* 5-monolayer-thick MoS2 film stacked AbA/BcB/AbA/BaB/AcA from bottom to top, sites lettered from the bottom, anions in capitals: rev-vdW-DF2 with spin-orbit coupling (remark: not checked against measurements) absolute Γ-point VBM position (referenced to the vacuum above) -5.569 eV, layer-projected weight of the valence band maximum (VBM) on layer 1 from the bottom 9 %, layer-projected weight of the valence band maximum (VBM) on layer 2 from the bottom 37 %, layer-projected weight of the valence band maximum (VBM) on layer 3 from the bottom 33 %, layer-projected weight of the valence band maximum (VBM) on layer 4 from the bottom 16 %, layer-projected weight of the valence band maximum (VBM) on layer 5 from the bottom 4 %